First-principles data

compound & system & theory & Zr-O internuclear distance to the outgoing ligand in the undissociated reactant [angstrom] & total Wiberg-Mayer bond order to the leaving ligand & relaxed force constant of the dissociating bond [N/m] & Σq_Bader over the atoms of the leaving ligand, reactant state [e] & unrelaxed electronic dissociation energy [kJ mol⁻¹] \\
\hline
gas-phase reaction ZrF4(thf) → ZrF4 + THF & thf: tetrahydrofuran & PBE0-D3(BJ) & 2.325 & 0.26 & 84 & 0.07 & 119 \\
gas-phase reaction ZrI(OMe)3 → ZrI(OMe)2 + OMe & - & PBE0-D3(BJ) & 1.902 & 1.03 & 407 & -0.62 & 501 \\